RPBE gives Bi4 on θ-TaN(0001) terminated by a full NH layer in place of the next N (minimum-energy configuration found, non-reacted with the surface) (remark: the same calculation in r2SCAN+rVV10 missed its lab check; the intact adatom is only metastable; an idealized termination) a binding energy per atom relative to isolated adatoms (positive = bound) of 1.86 eV and an energy to remove one atom from the cluster as an isolated adatom of 3.17 eV.

PBE0-D3(BJ)//ωB97X-D3(BJ) predicts that the gas-phase ligand exchange Ni(dmap)2 + AlH3 → NiH(dmap) + AlH2(dmap) (dmap: 1-dimethylamino-2-propoxide) (remark: not checked against measurements; the saddle lies below the separated products; spin-contaminated) has a ΔH‡ (298 K, singlet path, vs. separated reactants) of -161.6 kJ/mol.

DFT-PBEsol predicts that volume diffusion of Nb in fcc Rh (remark: the same calculation in r2SCAN missed its lab check) has a relative energy of substitutional Nb, referenced to the most stable Nb state there of 0.00 eV and a relative energy of the substitutional Nb–vacancy pair on Rh sites, referenced to the most stable Nb state there of 1.94 eV.

DFT-HSE06 predicts that a Mo-site Re next to a Se-site O in an unsupported 2H-MoSe$_{2}$ monolayer (remark: such sites, shapes and spins missed their lab check) has a d$_{min}$(Re–O) in charge state 0 of 2.03 Å, a net atomic charge of Re from Bader analysis, charge state 0 of 0.93 e, a d$_{min}$(O–Re) in charge state 0 of 2.03 Å, a net atomic charge of O from Bader analysis, charge state 0 of -1.08 e, a total spin magnetisation (q = -1) of 0.0 μ_B and a d$_{min}$(Re–O) in charge state -1 of 2.04 Å.

rev-vdW-DF2 predicts that Al(CH$_{3}$)I$_{2}$ adsorbed on Al/Cu-terminated η2-CuAl(001) (axes b < c < a) has a ΔE$_{ZPE}$ upon adsorption of 0.01 eV, a total net Bader charge summed over the adsorbate atoms of -0.32 e, a work function change upon adsorption at one adsorbate per 1.23 nm² of 0.26 eV and a highest unscaled harmonic adsorbate frequency ω$_{max}$ of 3017 1/cm.

r²SCAN with HSE06 band edges gives interstitial Ar in alpha-Ga2O3 [R-3c] (remark: the carriers may be the host's own; a lower state may be missing; such peaks were too low in GaN) a vertical emission energy for radiative electron capture by the +1 state of 0.86 eV.

DFT-r2SCAN gives interstitial Ni (Ni$_{i}$) diffusion in hafnium metal (Hf) [P6$_{3}$/mmc, hexagonal] a μ(Ni) in the lowest-energy state of 0 μ_B, a ground-state relaxation volume of 15.8 Å^3 and a nearest nickel-hafnium separation in the lowest-energy state of 2.35 Å.

PW6B95-D3(BJ)//ωB97X-D3(BJ) predicts that the gas-phase reaction CoCp(CO)2 + SiF(OSiH3)3 → CoF(CO)2 + Si(OSiH3)3(cyclo[CHCHCHCHCH]) (second reactant: a molecular model of a fluoride; surface modeled: silica) (remark: not checked against measurements; another of the model's groups binds in the highest saddle, which may lie too low) has a ΔH$_{TS}$ (298 K, singlet, step 1 of 2, vs. separated reactants) of 194.2 kJ/mol.

r²SCAN+rVV10//rev-vdW-DF2 gives the reaction MoO2(acac)2* → MoO2(CH3C(O)CC(CH3)O)(acac)* + H* on Mo(110) precovered with 24.0 B per nm² (1.75 nm² cell, acac: acetylacetonate) (remark: the same calculation in rev-vdW-DF2 missed its lab check on clean surfaces' barriers; a ligand has nearly left the adsorbed molecule; the barrier may be too high, as the path starts above the reactants' lowest state; the search may have missed a lower arrangement of the layer) an activation energy from the adsorbed reactant of 1.98 eV.

rev-vdW-DF2 on r²SCAN+rVV10 geometries gives the reaction Si-C + H2S → Si-SH + H-C of one molecule with one Si-C bond in amorphous SiOCN with 11% H (modelled as Si40O40N18C10H14) (at one 1.88 Å bond picked as typical, with the attacked Si bonded to 2 O, 1 N and 1 C, and the leaving C to 2 H and 2 Si at angles of 106°, 106° and 129° to the bond) (remark: barely checked against measurements; the glass is a bond-switching model; probably about 0.2 eV too low, to judge by coupled cluster on molecules) a transition state energy E$_{TS}$ (referenced to the free gas and pristine glass) of 2.45 eV and an activation energy E$_{a}$ from the lowest-energy pre-reaction state at the bond of 1.93 eV.

DFT-r2SCAN predicts that m-phase Hf$_{0.5}$Zr$_{0.5}$O$_{2}$ (P21/c) containing scandium at 9.38% and phosphorus at 9.38% of all cations (relaxed lattice parameters and positions (zero stress), one Hf$_{13}$Zr$_{13}$Sc$_{3}$P$_{3}$O$_{64}$ SQS, no configurational averaging) (remark: not checked against measurements) has an average high-frequency dielectric constant ε$_{∞}$ of 4.43.

rev-vdW-DF2 gives atomic boron adsorbed on the Al–Co-terminated (110) surface of CoAl (1.5 B/nm², most stable site) a largest atomic displacement in the host lattice of 0.08 Å and a lattice distortion energy of the host of 0.10 eV.

DFT-r2SCAN predicts that an O atom (bonded to 3 Ga; 3.24 Å from the defect) at interstitial H (charge +1; as a hydroxyl; nearest metals Ga at 2.3 Å, Ga at 2.6 Å, In at 2.7 Å, Ga at 2.8 Å and In at 3.0 Å) in amorphous oxide with a metal composition of In:Ga:Zn = 1:2:1 (remark: not checked against measurements; a learned potential made the glass; without the cell's charged background, about 0.2 eV higher per unit of positive charge; with the core hole its sign may differ) has an initial-state contribution to the O 1s binding energy shift from the average over O atoms in the defect-free film of 0.27 eV and an initial-state O 1s core-level shift (CLS) from the same atom's binding energy in the pristine structure of 0.52 eV.

r²SCAN ΔSCF predicts that a Zn atom (neighbours O at 1.89 and 1.98 Å; H at 1.66 and 1.80 Å; nearest metal Zn at 2.72 Å; 1.66 Å from the defect) at an O vacancy holding two H (charge 0; as two H on metals; the missing O was bonded to 4 Zn; nearest metals Zn at 1.7 Å, Zn at 2.0 Å, Zn at 2.1 Å, Zn at 2.6 Å and In at 3.1 Å) in amorphous ternary oxide containing indium and zinc in a mole ratio of 1 to 5 (remark: not checked against measurements; a learned potential made the glass) has a Zn 2p XPS binding energy shift vs. the mean over Zn atoms in the defect-free film of 0.59 eV.

LAK on r²SCAN geometries predicts that a Ga atom (neighbours O at 1.85, 1.87 and 1.90 Å; nearest metal Zn at 2.78 Å; 1.83 Å from the defect) with the most spin in its sphere at an O vacancy holding one H (charge 0; as H on metal; the missing O was bonded to 1 In, 1 Ga and 1 Zn; nearest metals Zn at 1.7 Å, Ga at 1.8 Å, In at 2.3 Å, Zn at 3.4 Å and Zn at 3.5 Å) in amorphous oxide with a metal composition of In:Ga:Zn = 5:1:6 (remark: a learned potential made the glass; it may ionize in a larger cell; this form is never the stable one in HSE06) has a N$_{s}$↑ − N$_{s}$↓ in the atom's PAW sphere of 0.095 electrons, a p spin population ρ$_{p}$ inside the atom's PAW sphere of 0.104 electrons and a spin-up minus spin-down d occupation in the atom's PAW sphere of 0.007 electrons.

HSE06 ΔSCF on r²SCAN+rVV10 geometries predicts that an Al atom (in C2H5Al; bonded to 2 C, and to 2 O of the surface) of the adsorbed product of the step O-AlMe2* + O → O-AlMe(CH2)* + OH (earlier: AlMe3 monomer binds at O-H and loses Me as CH4) on hydroxylated α-Al2O3(0001), with 15.3 bridging OH per nm² (coverage 0.73 per nm²) (remark: not checked against measurements; the product may have lower forms) has an Al 2p3/2 core-level shift vs. Al bonded to 3 C in gas-phase Al(CH3)3 of -2.10 eV.

r²SCAN+rVV10 predicts that the etch step Br2(g) → Br (held as an anion, near the surface but with no covalent bond to it) + Br (on the site's own Ge and its neighbour Ge), with the surface's Ge-Ge (the named bond) parted (the first reaction of Br2 near the Ge-Ge chain bond of (*Ge)(*GeH)2GeBr) on Ge(110) with every top Ge atom bearing a single H (1.36 nm² slab cell) (remark: not checked against measurements) has a pre-reaction adsorption energy, negative for a bound state of -0.39 eV and a reaction energy from the separated reactants to the product of 0.17 eV.

RPBE on r²SCAN geometries gives the recoil ejection of SiCl from the surface of (OH + H)/Si(100)-(2×1) (one pair per dimer, all OH on one side of the row, then OH → Cl at 0.8 nm⁻²) (center-of-mass impulse on SiCl along the outward normal, with its Si atom 2.10 Å below the highest atom and 3 Si-Si bonds to the substrate, cell area 1.18 nm², T = 0 K) (remark: the same calculation in r2SCAN missed its lab check on differences between elements' cohesive energies) an unrelaxed removal energy of neutral SiCl (all atoms fixed) of 5.61 eV.

r²SCAN on PBEsol geometries predicts that randomly placed I atoms on Cu sites in copper (Cu) [Fm-3m, cubic] (defect-to-lattice-site ratio 5.8:100) (remark: the lattice partly rebuilt itself on relaxing; a cell changed shape, which a film might not allow; not fully relaxed) has an approximate Cu share of the projected DOS at the Fermi level of 95 % and an approximate I share of the projected DOS at the Fermi level of 5 %.

G0W0@ωB97X-D3(BJ)//ωB97X-D3(BJ) predicts that gaseous MoF5(SH) (name: pentafluoro(sulfanyl)molybdenum) (remark: not checked against measurements) has a BE of occupied level 13 (levels counted from the highest, degeneracies grouped) of 23.7 eV, a BE of occupied level 14 (levels counted from the highest, degeneracies grouped) of 36.4 eV and a BE of occupied level 15 (levels counted from the highest, degeneracies grouped) of 37.3 eV.

LDA on r²SCAN+rVV10 geometries predicts that a substrate-free ZrO$_{2}$ film with a thickness of 8 cation layers, cut parallel to the (101) plane of the polar Pca21 crystal (polar c axis, coverage of 3 H$_{2}$O per 37 Å² on each face) (remark: not checked against measurements; includes the effect of the field from its faces' net charge; it may have no barrier to the lower form; only metastable) has a surface excess energy per unit area relative to the parent crystal and gaseous H$_{2}$O at 0 K, averaged over both sides of -0.322 J/m^2 and a ΔE vs. bulk m-phase (P21/c) and free H$_{2}$O at 0 K of -53.0 meV per cation.

LAK on r²SCAN geometries gives an O atom (bonded to 2 In, 1 Ga and 1 Zn; 2.79 Å from the defect) at an O vacancy holding two H (charge 0; as two H on metals; the missing O was bonded to 2 In and 1 Zn; nearest metals Zn at 2.0 Å, In at 2.1 Å, Zn at 2.9 Å, In at 3.1 Å and Zn at 3.4 Å) in amorphous oxide with a metal composition of In:Ga:Zn = 2:1:2 (remark: such values missed their lab check; a learned potential made the glass; includes a lasting rearrangement of the glass) a ¹⁷O quadrupole coupling C_Q (eQV_zz/h) of -2.02 MHz.

DFT-r2SCAN predicts that the Li-F pair (Li$_{Zn}$–F$_{i}$) in indium gallium zinc oxide (InGaZnO$_{4}$) [P2/m, monoclinic] (cation-ordered cell, M = 2 μB at charge 0, M = 1 μB at charge -1) (remark: the same atoms are lower as another defect; this method missed its lab check) has a transition level ε(1-/0) measured from the VBM of 0.23 eV and a transition level ε(1-/0) measured down from the CBM of 1.56 eV.

harmonic transition-state theory on rev-vdW-DF2 gives the cyclo[CH(SiCl$_{2}$)CHCHCHCH](a) → cyclo[CH(SiCl)CHCHCHCH](a) + Cl(a) step on a Mo$_{5}$Si$_{3}$(110) slab with Si termination (remark: this method missed its lab check on barriers; the barrier may be too low, as DFT didn't follow the whole path) a log10(k$_{1}$/s⁻¹), forward step, T = 200 °C of 8.3, a log10(k$_{1}$/s⁻¹), forward step, T = 300 °C of 9.1, a log10(k$_{1}$/s⁻¹), forward step, T = 400 °C of 9.7 and a log10 of the reverse rate constant in s⁻¹ at 300 °C, per site at unit coverages of 5.9.

rev-vdW-DF2 gives the band of the antisymmetric deformation of CH3 bonded to C (2 modes per cell) at the reacting site before the step Et* + H* → C2H6 (earlier: C2H6 dissociates at a bond to H) on pristine Ir(111) slab (1.0 nm² per periodic cell) (remark: such values missed their lab check in r2SCAN+rVV10) a harmonic band position averaged over modes with intensities as weights of 1394 1/cm.

r²SCAN molecular dynamics gives the recoil ejection of Zn from the surface of initially bare wurtzite ZnO(10-10), then modified (O replaced by 2 Cl: 1.5 per nm²) (kick along the outward normal to the Zn atom, which has 2 Zn-O and 2 Zn-Cl bonds to the surface and lies 2.85 Å below the highest atom, 1.34 nm² cell at 0 K, one trajectory after a recoil of 13.85 eV, the departing fragment being the kicked atoms with any ligands that hung on them, less any that have broken away) a μ of the departing fragment within its integration spheres at 67.82 fs of 0.00 μ_B, a μ of the departing fragment within its integration spheres at 81.35 fs of 0.17 μ_B, a μ of the departing fragment within its integration spheres at 93.7 fs of 0.22 μ_B, a μ of the departing fragment within its integration spheres at 110.21 fs of 0.24 μ_B, a μ of the departing fragment within its integration spheres at 128.18 fs of 0.27 μ_B and a μ of the departing fragment within its integration spheres at 147.98 fs of 0.27 μ_B.

PBEsol ΔSCF on r²SCAN geometries predicts that an O atom (bonded to 3 Zr at 2.07 to 2.23 Å; 0.6 Å from the defect's centre; 4.5 Å into the amorphous ZrO2 from the electrode's outer plane) at an O vacancy (3.9 Å into the amorphous ZrO2 from the electrode's outer plane) in a stack of metal-insulator-metal stack (amorphous ZrO$_{2}$, TiN(001) electrodes, O excess of 5.2 atoms/nm²) (remark: atoms' shifts narrowly missed their lab check; one small model of the interface; includes a wider rearrangement of the stack; atoms move off their sites; the defect has rebonded away from its first site) has a ΔBE (O 1s, same atom, with defect minus without) of 0.28 eV, an O 1s initial-state shift referenced to the same atom without the defect of 0.29 eV and a final-state contribution to the O 1s core-level shift relative to the same atom without the defect of -0.01 eV.

DFT-HSE06 predicts that the Hf-vacancy pair (HfLa–VLa) in A-type lanthanum sesquioxide (charge +1, spin 1/2, about C1 symmetry, nucleus: Hf with 6 O at 2.09 to 2.17 Å, part of the defect, 3.99 Å from the atom with the most spin) (remark: a lower, rearranged state exists; the isotropic part lacks core polarization) has a principal component of A(¹⁷⁷Hf) with the smallest absolute value of -0.27 MHz, a ¹⁷⁷Hf principal hyperfine coupling constant (middle by magnitude) of -0.36 MHz and a principal component of A(¹⁷⁷Hf) with the largest absolute value of -0.39 MHz.

r²SCAN with HSE06 band edges + a polaron self-interaction correction gives Ba on the Al site (BaAl) in gallium aluminum nitride (GaAl$_{7}$N$_{8}$) [Cm, monoclinic] (alloy with ordered site occupancy, 2a crystallographic site with 4 adjacent nitrogen atoms, 1.90 Å away on average) (remark: this method missed its lab check on levels) a ZPL energy for electron capture by the 0 charge state of 3.34 eV, a reorganization energy for electron capture by the q = 0 defect of 0.72 eV, a mean phonon energy E$_{ph}$ for capture of an electron by the 0 charge state of 67 meV, a Huang–Rhys factor S (lower bound, electron capture, q = 0) of 10.8, a classical electron capture barrier ΔE$_{b}$ (initial charge 0) of 2.37 eV and a FWHM at room temperature of the luminescence from electron capture by a centre of charge 0 of 0.56 eV.

r²SCAN on HSE06 geometries gives the Nb-Sn pair (NbHf–SnHf) in monoclinic hafnium(IV) oxide [P2$_{1}$/c, monoclinic] (charge 0, spin 1/2, about C1 symmetry, nucleus: O with 1 Nb at 1.98 Å, 1 Hf at 2.09 Å and 1 Sn at 2.12 Å, 1.98 Å from the atom with the most spin) (remark: in a test radical the isotropic part was over 25% off the all-electron value) a ¹⁷O isotropic hyperfine coupling constant of 0.90 MHz and an A$_{dip}$(¹⁷O) (A∥ = A$_{iso}$ + 2A_dip) of 1.68 MHz.

PW6B95-D3(BJ)//ωB97X-D3(BJ) predicts that the reactant complex of the gas-phase abstraction Ta(CH3O)5 + CH3 → Ta(CH3O)4(HCHO) + CH4 (doublet) (remark: not checked against measurements) has a relative enthalpy at 298 K (vs. separated reactants) of -7.6 kJ/mol.

DFT-r2SCAN gives an O atom (neighbours Zn at 1.98 Å (which has 5 O), In at 2.07 Å (6 O), In at 2.08 Å (4 O); 2.6 Å from the defect) at an O vacancy with one H 3.4 Å away (charge 0; as H on metal; the missing O was bonded to 3 In and 1 Zn; the metals nearest to the vacant site are Ga at 1.7 Å, In at 1.8 Å, In at 2.3 Å, Zn at 2.9 Å and In at 3.6 Å) in amorphous oxide with a metal composition of In:Ga:Zn = 2:1:1 (remark: a learned potential made the glass; this form is never the stable one in HSE06) a N$_{s}$↑ − N$_{s}$↓ in the atom's PAW sphere of 0.006 electrons and a p spin population ρ$_{p}$ inside the atom's PAW sphere of 0.061 electrons.